tetragonal BaTiO$_{3}$ [P4mm], magnesium interstitial by DD-RSH-CAM (remark: the perfect host is probably unstable at 0 K; a lower state may be missing; this method missed its lab check on levels) → zero-phonon line for hole capture in charge state +1 3.84 eV, relaxation energy E$_{rel}$ (hole capture, initial charge +1) 1.02 eV, average vibrational quantum for hole capture by a center of charge +1 87 meV, S (Huang–Rhys, lower bound) for h⁺ capture at q = +1 11.7, classical hole capture barrier (q = +1) 1.95 eV, peak photon energy emitted if hole capture by the +1 charge state is radiative 2.82 eV
wurtzite GaN, bismuth atom occupying a gallium lattice site by HSE06 hybrid DFT → zero-phonon line for electron capture in charge state +2 1.83 eV, reorganization energy for electron capture by the q = +2 defect 0.65 eV, average phonon energy ⟨ħω⟩ for electron trapping at a defect of charge +2 79 meV, lower bound on the Huang–Rhys factor S for electron capture in charge state +2 8.2, classical energy barrier to non-radiative electron capture by the defect in charge state +2 0.54 eV, photoluminescence peak energy for radiative recombination of a conduction-band electron with the defect in charge state +2 1.18 eV